First-principles data

With r2SCAN, we obtain for LiCuAl₂S₄ (space group P2₁) a shear modulus μ of 31 GPa and an elastic modulus of 80 GPa.